First-principles data

| crystal | symmetry | case | method | remark | result |
|---|---|---|---|---|---|
| layer of Cl adatoms on the (111) surface of Ni | - | 0.85 nm² cell | r2SCAN+rVV10//rev-vdW-DF2 | not checked against measurements; lies above a mixture of thinner and denser layers in rev-vdW-DF2 | mean formation energy per adsorbate (11.8 per nm², against Cl2(g)) -1.66 eV |
| HfSiO4 | I41/amd | B on O's site | r2SCAN with HSE06 band edges | - | highest stable charge 5 e; lowest stable charge -3 e |
| tetragonal P42/nmc ZrO₂ with Ti substituting 12.5% of the cations | - | clamped to the polar phase's (111) plane at -2% biaxial strain, in its own lowest orientation, one quasi-random Zr28Ti4O64 cell | r2SCAN+rVV10 | the tetragonal cell is distorted, and is tetragonal only on average | volume per cation site 33.21 Å³; mean in-plane stress (positive if tensile) -2.5 GPa |
| ZnO (zinc oxide) | - | In atom occupying a Zn lattice site, charge +1, no free-carrier scattering, 1e20 defects/cm³ | PBEsol (partly with r2SCAN force constants) + T-matrix and Boltzmann transport | the same calculation in r2SCAN missed its lab check on dopants that give free carriers; the defect's scattering is probably a little low | mean phonon-defect scattering rate from the force-constant change alone (1.5 THz) 0.75 ns⁻¹; mean phonon-defect scattering rate from the force-constant change alone (2 THz) 3.3 ns⁻¹; mean phonon-defect scattering rate from the force-constant change alone (3 THz) 19 ns⁻¹; mean phonon-defect scattering rate from the force-constant change alone (4 THz) 8.2 ns⁻¹ |
| reaction Mo((CH3)3CN)2(N(CH3)2)2(NH2)* → Mo((CH3)3CN)2(N(CH3)2)2* + NH2* on Mo/N-terminated β-Mo2N(001) | - | - | RPBE//rev-vdW-DF2 | this method puts whole depositions too far uphill | reaction energy (each species adsorbed separately) -1.03 eV |
| Si₂H₆* → 2 SiH₃* on acac-precovered Ir(111) (1.9 acac/nm²) | - | 1.61 nm² cell, acac: acetylacetonate | RPBE//rev-vdW-DF2 | not checked against measurements; an adsorbed state may be short-lived; only a state on top of the layer, and a chemisorbed one may have been missed; it may split as it lands; a bond is so stretched that an adsorbate may be little more than its pieces | reaction energy (each species adsorbed separately) -2.78 eV |
| bare amorphous Al₂O₃ substrate | - | tetrakis(dimethylamido)hafnium adsorbed on a full inhibitor layer of (dimethylamino)trimethylsilane (bound by SiMe3(NMe2) → SiC4H12N* + CH3*; 0.9 per nm²), 1.11 nm² cell, gas at 10 Pa | transition-state theory on r2SCAN+rVV10 | not checked against measurements; one patch of a glass that a learned potential made; with estimated vibrations | log10 of the equilibrium fractional coverage by the intact molecule, ignoring reactions (250 °C) -5.6 |
| amorphous HfO2 with 6.7 OH per nm² | - | reaction O-H* + Hf(NEtMe)4 → O-Hf(NEtMe)3* + HNEtMe (Hf(NEtMe)4 = tetrakis(ethylmethylamido)hafnium) at a full inhibitor layer of butylphosphonic acid (bound by BuPO3H2 + OH* → PC4H10O3* + H2O; 3.3 per nm²), 1.19 nm² cell | r2SCAN+rVV10 | not checked against measurements; a structure isn't fully relaxed; from a constrained structure, not a true saddle; one patch of a glass that a learned potential made; other bonds change too | transition-state energy (relative to the separated reactants) 3.52 eV; activation barrier (from the adsorbed state) 4.32 eV; shift of the transition-state energy by the inhibitor (inhibited less uninhibited surface, each at its best site) 5.68 eV |
| hydroxylated anatase TiO₂(001) with 4.7×10¹⁴ cm⁻² terminal OH groups | - | reaction O-Ti(OiPr)3* + O3 → O-Ti(OiPr)2(OCMe2-OOOH)* (oxidant's insertion; following O-H* + Ti(OiPr)4 → O-Ti(OiPr)3* + iPrOH; the grafted Ti is bonded to one O and one OH of the surface), 1.28 nm² cell | RPBE//r2SCAN+rVV10 | not checked against measurements; one determinant describes ozone poorly | activation barrier (from the adsorbed state) -0.19 eV; transition-state energy (relative to the separated reactants) 0.19 eV; reverse barrier 1.86 eV; overall barrier (largest rise from any state to a later one) 0.38 eV |
| wurtzite Al0.67Sc0.33N with Hf on 2.08% of the cation sites and C on 2.08% of the anion sites | - | stress-free, one quasi-random Al31Sc16HfCN47 cell, single domain | r2SCAN meta-GGA | not checked against measurements | piezoelectric constant e33 2.63 C/m²; piezoelectric constant e31 -0.72 C/m²; piezoelectric constant e15 -0.20 C/m²; piezoelectric constant e31,f of a clamped film -2.44 C/m² |
| isolated neutral Ga–Pd atom pair | - | lowest electronic state found, the interaction energy over the bare nuclei's repulsion | scalar-relativistic r2SCAN | not checked against measurements | screening function (0.7 Å apart) 0.0219; screening function (0.8 Å apart) 0.0152; screening function (0.9 Å apart) 0.0107; screening function (1 Å apart) 0.00753; screening function (1.1 Å apart) 0.00521; screening function (1.2 Å apart) 0.00349 |
| amorphous mixed oxide of indium, gallium and zinc in the atomic proportions 2:2:1 | - | O atom (bonded to 1 In and 2 Ga; 3.40 Å from the defect) at interstitial H (charge -1; as H on metal; nearest metals In at 1.9 Å, In at 2.0 Å, In at 2.8 Å, In at 3.1 Å and In at 3.4 Å) | r2SCAN meta-GGA | such values missed their lab check; a learned potential made the glass; usually not the lowest form at this charge | quadrupole coupling C_Q of ¹⁷O 4.95 MHz; field-gradient asymmetry η 0.19 |